First-principles data

LiEuTiO4 (space group Pbcm) by r²SCAN => zz component of the Li electric-field-gradient tensor in its principal axis system 0.183 ×10²¹ V/m², Li quadrupolar asymmetry parameter η$_{Q}$ 0.14, Li quadrupolar coupling constant C$_{Q}$ (absolute value) 0.177 MHz, highest ν$_{NQR}$(Li) 0.089 MHz, zz component of the Ti electric-field-gradient tensor in its principal axis system 1.86 ×10²¹ V/m², Ti quadrupolar asymmetry parameter η$_{Q}$ 0.64
Zr2Ir3Si4 (space group Cmce) by r²SCAN => V/N 15.2 Å3/atom
monoclinic C$_{8}$H$_{18}$Cl$_{2}$Cu$_{2}$S$_{2}$ (space group P2$_{1}$/c) by r²SCAN+rVV10 => zz component of the Cu electric-field-gradient tensor in its principal axis system 2.36 ×10²¹ V/m², Cu quadrupolar asymmetry parameter η$_{Q}$ 0.40, Cu quadrupolar coupling constant C$_{Q}$ (absolute value) 12.6 MHz, highest ν$_{NQR}$(Cu) 6.45 MHz, zz component of the S electric-field-gradient tensor in its principal axis system -16.6 ×10²¹ V/m², S quadrupolar asymmetry parameter η$_{Q}$ 0.74
monoclinic Cs$_{3}$Ac$_{2}$NpTe$_{6}$ (space group C2/m) by r²SCAN+rVV10 => electron effective mass m* 0.54 m₀
tetragonal Hf$_{2}$NiZnN (space group P4/nmm) by r²SCAN => imaginary dielectric function ε$_{2}$ (interband only) at 0.5 eV 62, imaginary dielectric function ε$_{2}$ (interband only) at 0.75 eV 35, imaginary dielectric function ε$_{2}$ (interband only) at 1 eV 25, imaginary dielectric function ε$_{2}$ (interband only) at 1.25 eV 23, imaginary dielectric function ε$_{2}$ (interband only) at 1.5 eV 18, imaginary dielectric function ε$_{2}$ (interband only) at 2 eV 18
tetragonal Cs$_{2}$MgI$_{2}$Br$_{2}$ (space group I4/mmm) by r²SCAN+rVV10 => distance to the convex hull 84 meV per atom, E$_{coh}$ per atom 3.01 eV/atom, theoretical density 3.97 g cm⁻³, formation energy with SOC -1.682 eV/atom
tetragonal La$_{2}$Co$_{2}$SnSi (space group P4mm) by r²SCAN => fractional change in magnetic moment per fractional change in volume 1.26, bulk modulus of elasticity 59.7 GPa
tetragonal CoNi$_{9}$Cu$_{2}$ (space group P4/mmm) by r²SCAN => shear modulus μ 92.5 GPa, Young's modulus E 242 GPa, lateral contraction ratio ν 0.31, theoretical density 9.28 g cm⁻³, bulk modulus of elasticity 210 GPa, elastic anisotropy (universal index) 1.2
orthorhombic ZrTiAuN (space group Cmcm) by r²SCAN => unscreened plasma energy of the conduction electrons 3.08 eV, minimum unscreened plasma energy over polarizations 2.44 eV, energy of the lowest plasmon mode 13.95 eV, plasmonic figure of merit −ε′/ε″ at 633 nm 0.07, total solar absorptance of an opaque surface 43 %, VLT (10 nm film) 26 %
cubic TaCoRuSn (space group F-43m) by r²SCAN => heat of formation -0.27 eV/atom
ScNbSi2 (space group P2/c) by r²SCAN => intensity reflection coefficient at 450 nm 47 %, intensity reflection coefficient at 550 nm 50 %, intensity reflection coefficient at 633 nm 50 %, intensity reflection coefficient at 650 nm 50 %
orthorhombic Na$_{4}$Au$_{2}$SbAs (space group Amm2) by r²SCAN => avg. Bader charge (Na) 0.82 e, avg. Bader charge (Au) -0.65 e, avg. Bader charge (Sb) -0.98 e, avg. Bader charge (As) -1.00 e